r²SCAN predicts that GaIn5Ag6 (#71) has a states at the Fermi level per eV per atom of its element (Ag 4d) of 0.051, a states at the Fermi level per eV per atom of its element (In 5s) of 0.12, a states at the Fermi level per eV per atom of its element (In 5p) of 0.31, a states at the Fermi level per eV per atom of its element (Ga 4s) of 0.11 and a states at the Fermi level per eV per atom of its element (Ga 4p) of 0.32.
r²SCAN predicts that RbMgInF6 (Imma) has a quadrupole coupling size (Mg) of 8.47 MHz, a highest NQR line (Mg) of 2.54 MHz, a field gradient Vzz (In) of -6.59 ×10²¹ V/m², a field gradient's asymmetry (In) of 0.95, a quadrupole coupling size (In) of 123 MHz and a highest NQR line (In) of 18.9 MHz.
r²SCAN gives Rb4PtO4 (C2/m) a distance to the next valence band of its spin of 0.21 eV.
r2SCAN shifted to the HSE06 gap predicts that K2Ca2C3O9 (#146) has a refractive index at 589 nm (across c) of 1.60 and a refractive index at 589 nm (along c) of 1.62.